Calculated properties

| formula | space group | system | method | gap of the paramagnet by DMFT [eV] | paramagnet's largest lasting local moment along one axis by DMFT [μB] | largest instantaneous local moment along one axis by DMFT [μB] |
|---|---|---|---|---|---|---|
| Ca2FeO4 | P21/c | double counting: following, kelvin: 600 | PBEsol+DMFT at 600 K, paramagnetic | 1.6 | 3.9 | 4.00 |